{"formula": "Nb5MoPt4 intermetallic", "sg": "P4/mmm, #123", "xc": "SevenNet-l3i5 (machine-learned potential)", "elastic constant C11 [GPa]": 256.7, "elastic constant C12 [GPa]": 262.5, "elastic constant C13 [GPa]": 202.5, "elastic constant C33 [GPa]": 357.2, "elastic constant C44 [GPa]": 61.01}
{"formula": "CrMn2Pd", "sg": "Fm-3m", "xc": "DFT-PBEsol", "remark": "doubtful: the cell is unstable against strain in DFT", "elastic constant C11 [GPa]": 73.20, "elastic constant C12 [GPa]": 130.3, "elastic constant C44 [GPa]": 82.09}
{"formula": "MgZrAu intermetallic", "sg": "P-62m, #189", "case": "lattice parameters set to MgZrPd values", "xc": "SevenNet-l3i5 (machine-learned potential)", "elastic constant C11 [GPa]": 145.8, "elastic constant C12 [GPa]": 99.04, "elastic constant C13 [GPa]": 123.0, "elastic constant C33 [GPa]": 118.4, "elastic constant C44 [GPa]": 44.54}
{"formula": "Hf3SbN", "sg": "Pm-3m, #221", "xc": "DFT-PBEsol", "remark": "doubtful: the cell is unstable against strain in DFT", "elastic constant C11 [GPa]": 124.0, "elastic constant C12 [GPa]": 182.8, "elastic constant C44 [GPa]": 1.73}
{"formula": "MnOs4Co2Pd intermetallic", "sg": "I4/mmm, #139", "xc": "MACE-MPA-0 (machine-learned potential)", "elastic constant C11 [GPa]": 169.9, "elastic constant C12 [GPa]": 361.5, "elastic constant C13 [GPa]": 249.9, "elastic constant C33 [GPa]": 362.2, "elastic constant C44 [GPa]": 176.7}
{"formula": "In5Ga2NSb6", "sg": "R3m, #160", "xc": "PET-OMat-S (machine-learned potential)", "elastic constant C11 [GPa]": -0.67, "elastic constant C12 [GPa]": 91.01, "elastic constant C13 [GPa]": 23.51, "elastic constant C33 [GPa]": 82.88, "elastic constant C44 [GPa]": 10.95}
{"formula": "niobium gallium fluoride NbGaF3", "sg": "Pm-3m, #221", "xc": "DFT-PBEsol", "remark": "doubtful: the cell is unstable against strain in DFT", "elastic constant C11 [GPa]": 168.0, "elastic constant C12 [GPa]": 63.15, "elastic constant C44 [GPa]": -34.88}
{"formula": "Heusler VCo2Si", "xc": "PET-OMat-S (machine-learned potential)", "elastic constant C11 [GPa]": 218.0, "elastic constant C12 [GPa]": 228.5, "elastic constant C44 [GPa]": 120.9}
{"formula": "SbB4N5", "sg": "I-4, #82", "case": "lattice parameters set to AlB4N5 values", "xc": "DFT-PBEsol", "elastic constant C11 [GPa]": -2424, "elastic constant C12 [GPa]": 3362, "elastic constant C13 [GPa]": 360.4, "elastic constant C33 [GPa]": 678.6, "elastic constant C44 [GPa]": 39.79}
{"formula": "hafnium platinum carbide Hf2Pt6C", "sg": "Fm-3m, #225", "xc": "PET-OMat-S (machine-learned potential)", "remark": "doubtful: the cell is unstable against strain in DFT", "elastic constant C11 [GPa]": 293.0, "elastic constant C12 [GPa]": 178.0, "elastic constant C44 [GPa]": -52.81}
{"formula": "gallium platinum nickel nitride Ga2PtNiN", "sg": "P4/mmm, #123", "case": "at p = 10 GPa", "xc": "SevenNet-0 (machine-learned potential)", "elastic constant C11 [GPa]": 294.7, "elastic constant C12 [GPa]": 131.5, "elastic constant C13 [GPa]": 122.5, "elastic constant C33 [GPa]": 309.9, "elastic constant C44 [GPa]": -2.00}
{"formula": "iridium nickel silicide IrNi3Si2", "sg": "P-6m2, #187", "xc": "PET-OMat-S (machine-learned potential)", "elastic constant C11 [GPa]": 242.7, "elastic constant C12 [GPa]": 319.3, "elastic constant C13 [GPa]": 134.4, "elastic constant C33 [GPa]": 279.9, "elastic constant C44 [GPa]": 21.86}
{"formula": "VAu3 intermetallic", "sg": "Pm-3m, #221", "case": "lattice parameters set to VPt3 values", "xc": "hybrid DFT (HSE06)", "remark": "doubtful: the result may have an error that comes from the set-up or the analysis", "elastic constant C11 [GPa]": 227.0, "elastic constant C12 [GPa]": 195.9}
{"formula": "Ti7Cr intermetallic", "sg": "I4/mmm, #139", "xc": "MACE-MPA-0 (machine-learned potential)", "elastic constant C11 [GPa]": 129.9, "elastic constant C12 [GPa]": 94.77, "elastic constant C13 [GPa]": 89.80, "elastic constant C33 [GPa]": 117.0, "elastic constant C44 [GPa]": -15.88}
{"formula": "NbNi2Fe intermetallic", "sg": "P4/mmm, #123", "xc": "DFT-PBEsol", "remark": "doubtful: the cell is unstable against strain in DFT", "elastic constant C11 [GPa]": 210.4, "elastic constant C12 [GPa]": 256.0, "elastic constant C13 [GPa]": 139.4, "elastic constant C33 [GPa]": 366.7, "elastic constant C44 [GPa]": 71.75}
{"formula": "AgCd5 intermetallic", "sg": "I4/mcm, #140", "xc": "DFT-PBEsol", "remark": "doubtful: the cell is unstable against strain in DFT", "elastic constant C11 [GPa]": 60.75, "elastic constant C12 [GPa]": 78.27, "elastic constant C13 [GPa]": 40.92, "elastic constant C33 [GPa]": 141.2, "elastic constant C44 [GPa]": 23.27}